Formula & Symmetry & System & Theory & Remark & Result \\
\hline
Sr2RhO5 & P212121 & (101) surface & r²SCAN & - & surface energy per unit area 0.69 J/m2 \\
rhombohedral Ga$_5$Ca$_4$As & #166 & - & r²SCAN & - & formation energy per atom -0.57 eV per atom \\
orthorhombic Pt$_3$Ge$_5$ & #31 & - & r²SCAN & - & magnetic moment 0.00 Bohr magnetons per atom \\
hexagonal Os$_3$Zr$_3$Si$_2$B & #189 & - & r²SCAN & - & K$_0$ 228 GPa \\
rhombohedral NbCaSe$_3$ & #148 & - & constrained RPA (on r2SCAN's bands without spin) & - & on-site exchange interaction J of the frontier d bands in the constrained random-phase approximation 0.22 eV; ratio of the intersite electron-transfer energy cost to the hopping-induced orbital broadening 0.84; U/W for the frontier d manifold in the constrained random-phase approximation 1.38; constrained-RPA on-site interaction U for the frontier d manifold 1.7 eV \\
monoclinic TaInS$_4$ & #13 & - & HSE06+D3 & - & formation energy per atom -0.80 eV per atom \\
tetragonal Co$_2$Th & #131 & - & r²SCAN & - & density ρ 10.46 g/cm³; E$_{coh}$ 5.20 eV per atom; Fermi-level density of states 0.639 per eV per atom \\
Gd2MoO5 & C2/m & - & r²SCAN & the magnetic order is undecided & magnetic moment 0.00 Bohr magnetons per atom \\
hexagonal Al$_3$InN$_4$ & #186 & - & r²SCAN & - & calculated energy band gap 3.18 eV \\
orthorhombic BaTlF$_5$ & #19 & - & evGW0 & - & calculated energy band gap 6.01 eV \\
tetragonal Pt$_9$Pd & #83 & - & r²SCAN & the magnetic order is undecided & maximum local magnetic moment 0.27 μB; J$_s$ 0.19 T; unsigned degree of spin polarisation at E$_F$ 16 %; lowest energy among non-FM spin configurations, referenced to FM 1 meV per magnetic atom \\
orthorhombic NbGe$_3$ & #64 & ISPIN = 1 & r²SCAN & - & volume 18.6 Å³ per atom \\